{"formula": "orthorhombic BaSrGa4O8", "sg": "Imm2", "case": "Sn-for-Ga substitution, sublattice concentration 1/8", "xc": "PBEsol", "total spin moment per cell [Bohr magnetons]": 0.945, "largest atomic spin magnetic moment [Bohr magnetons]": 0.138}
{"formula": "orthorhombic MgCu2SiS4", "sg": "Pmn21", "case": "Pd-for-Cu substitution, sublattice concentration 1/8", "xc": "TM", "total spin moment per cell [Bohr magnetons]": 1, "largest atomic spin magnetic moment [Bohr magnetons]": 0.443}
{"formula": "monoclinic Na2MnSiO4", "sg": "Pc", "case": "neutral missing Na atom (site 2 of 2), 32-atom simulation cell", "xc": "PBEsol", "total spin moment per cell [Bohr magnetons]": 19, "largest atomic spin magnetic moment [Bohr magnetons]": 3.914}
{"formula": "monoclinic MgZn3S3Te", "sg": "Pm", "case": "neutral missing Zn atom (site 2 of 3), 32-atom simulation cell", "xc": "PBEsol", "remark": "doubtful", "total spin moment per cell [Bohr magnetons]": 0.136, "largest atomic spin magnetic moment [Bohr magnetons]": 0.030}
{"formula": "orthorhombic K2VCl3F", "sg": "Immm", "case": "Se-for-Cl substitution (next to 1 V), sublattice concentration 1/15", "xc": "PBEsol", "remark": "not the ground state", "total spin moment per cell [Bohr magnetons]": 14, "largest atomic spin magnetic moment [Bohr magnetons]": 2.200}
{"formula": "MgTe", "sg": "R3m", "case": "Cl substituting for Te (site 3 of 3), 1 in 12", "xc": "PBEsol", "remark": "doubtful: the moment doesn't fit the electron count, so bands are partly filled on this k-mesh", "total spin moment per cell [Bohr magnetons]": 0.556, "largest atomic spin magnetic moment [Bohr magnetons]": 0.040}
{"formula": "NaGaBr4", "sg": "Pnma", "case": "Se substituting for Br (site 1 of 3), 1 in 16", "xc": "PBEsol", "total spin moment per cell [Bohr magnetons]": 1, "largest atomic spin magnetic moment [Bohr magnetons]": 0.515}
{"formula": "ZnAl2O4 spinel", "sg": "Fd-3m", "case": "Au substituting for Al, 1 in 16", "xc": "r2SCAN+rVV10", "total spin moment per cell [Bohr magnetons]": 2, "largest atomic spin magnetic moment [Bohr magnetons]": 0.892}